First-principles data

## Ru6NbTa2Ti3 (P4mm, No. 99), molybdenum incorporated on the tantalum sublattice (site 2 of 2), sublattice concentration 1/4
r²SCAN results
substitution energy: 1.34 eV

## Al3In2PAs4 (R3m, No. 160), neutral aluminum vacancy defect (next to 3 As and 1 P), cell size N_atoms = 40
HSE results
remark: doubtful: the moment doesn't fit the electron count, so bands are partly filled on this k-mesh
calculated widest gap near the Fermi level: 0.524 eV
calculated gap between filled and empty levels: 0.000 eV
net spin moment of the cell: 2 μB
largest spin moment on one atom: 0.309 μB

## NaAgIn2Te4 (I-42m), Sn substituting for In, 1 in 10
r2SCAN+rVV10 results
remark: doubtful: the k-mesh, or the interpolation on it, may be too coarse
net spin moment of the cell: 0.250 μB
largest spin moment on one atom: 0.037 μB

## ordered In0.5Ga0.5Te (I4/mcm, No. 140), (101) surface, 5.2 Å thick
SevenNet-0 (machine-learned potential) results
surface energy: 0.10 J/m2